First-principles data

1. vapor-phase ligand metathesis of MoOCl4 with SiH2I2 giving MoOCl3I and SiH2ClI: PW6B95-D3(BJ)//ωB97X-D3(BJ) (remark: not checked against measurements) ΔrH(298 K) -17.0 kJ/mol